Task: estimate the r2SCAN + spin-orbit coupling result for CoYSi₂ (Cmcm) (structure optimized with r2SCAN, axes chosen so that b > a > c).
Answer: ρλ along the a axis at constant λ 11.3 ×10⁻¹⁶ Ω m², product of bulk resistivity and electron mean free path for current along b, with constant mean free path 33.5 ×10⁻¹⁶ Ω m², c-axis ρ₀λ figure of merit in the constant-mean-free-path approximation 8.69 ×10⁻¹⁶ Ω m² and ratio λ/⟨σ⟩ of mean free path to direction-averaged conductivity (constant λ) 12.8 ×10⁻¹⁶ Ω m²

Q: What does hybrid DFT (HSE06) give for Tl (P63/mmc) (r2SCAN structure)?
A: The ρλ along the a axis at constant λ is 12.8 ×10⁻¹⁶ Ω m², the c-axis ρ₀λ figure of merit in the constant-mean-free-path approximation is 8.78 ×10⁻¹⁶ Ω m² and the ratio λ/⟨σ⟩ of mean free path to direction-averaged conductivity (constant λ) is 11.1 ×10⁻¹⁶ Ω m².